ScBi2FeO6 (scandium bismuth iron oxide) in R3
functional: GGA-PBE
maximum atom-resolved spin moment: 4.147 μB

HfVSe4 (hafnium vanadium selenide) in P2/m, -1.5% biaxial strain parallel to (100)
functional: GGA-PBEsol
maximum atom-resolved spin moment: 1.462 μB

CrSeO4 in C2/c
functional: GGA-PBEsol
maximum atom-resolved spin moment: 3.533 μB

Ca3Mn2O5 (calcium manganese oxide) in Immm
functional: r2SCAN meta-GGA
maximum atom-resolved spin moment: 3.520 μB

FeBiGaO4 in Imma
functional: PBE+U
maximum atom-resolved spin moment: 3.750 μB

MnSe in I-4m2, +1% biaxial strain in the (110) plane
functional: GGA-PBE
maximum atom-resolved spin moment: 4.023 μB
elastic strain energy: 0.533 meV/atom
average in-plane normal stress (+ tensile, − compressive): 0.391 GPa

Hf2TiVO8 (hafnium titanium vanadium oxide) in Cm, +3.6% biaxial strain parallel to (001)
functional: GGA-PBE
maximum atom-resolved spin moment: 1.097 μB

alpha-manganous sulfate, +1.5% biaxial strain parallel to (100)
functional: LAK
maximum atom-resolved spin moment: 4.608 μB
expt.: unstrained MnSO4 (orthorhombic, Cmcm): ordered moment = 4.8 μB (for Mn, 4.2 K)

KTl2CrF6 (potassium thallium chromium fluoride) in Fm-3m
functional: r2SCAN meta-GGA
maximum atom-resolved spin moment: 2.870 μB

NbCrS2O10 in P4
functional: GGA-PBEsol
maximum atom-resolved spin moment: 2.345 μB

MnZn2Ta2O8 (manganese zinc tantalum oxide) in C2/c
functional: r2SCAN meta-GGA
maximum atom-resolved spin moment: 4.540 μB

BaScMn4O7 (barium scandium manganese oxide) in C2
functional: PBE+U
maximum atom-resolved spin moment: 4.440 μB

Mn6FeO8 (manganese iron oxide) in C2/m
functional: PBE+U
maximum atom-resolved spin moment: 4.510 μB

LiCo11O17 (lithium cobalt oxide) in R3m
functional: r2SCAN meta-GGA
maximum atom-resolved spin moment: 2.940 μB

Cs2NiF5 (cesium nickel fluoride) in C2/m
functional: PBE+U
maximum atom-resolved spin moment: 2.290 μB

CrSrSi2O7 in Cmcm
functional: PBE+U
maximum atom-resolved spin moment: 2.160 μB

Ti-Fe-Sn compound TiFeSn3 in Cmce
functional: GGA-PBE
maximum atom-resolved spin moment: 2.220 μB

Sc5NiN6 (scandium nickel nitride) in P-3m1
functional: DFT-LDA
maximum atom-resolved spin moment: 0.527 μB

CuFeRh2F12 (copper iron rhodium fluoride) in P-1
functional: GGA-PBE
maximum atom-resolved spin moment: 3.792 μB

Li-Ca-Fe compound LiCa2Fe2 in C2/c
functional: GGA-PBE
maximum atom-resolved spin moment: 2.410 μB

La2ScFeO6 (lanthanum scandium iron oxide) in P-6m2
functional: HSE06 hybrid DFT
remark: not the ground state
maximum atom-resolved spin moment: 3.826 μB

Ta3VS10 (tantalum vanadium sulfide) in P4mm, under 4 GPa pressure
functional: r2SCAN meta-GGA
remark: doubtful
maximum atom-resolved spin moment: 1.046 μB

NaNiSi3O8 in P-1
functional: PBE+U
maximum atom-resolved spin moment: 2.150 μB

V2Se5 (vanadium selenide) in Cmmm
functional: LAK
maximum atom-resolved spin moment: 1.288 μB